First-principles data

RPBE ΔSCF on r²SCAN+rVV10 geometries run on bare Cu(111) surface, Cl atom (bonded to 2 Al) of intact adsorbed Al2Cl6, areal coverage of 1.14 per square nanometer (remark: its lab check passed, but had no case like this; partly dissociated, with a bond stretched by over 18%; at best metastable, as a reacted form is lower) finished: core-level Cl 2p3/2 binding energy (from the Fermi level, calibrated to one measured line) = 200.03 eV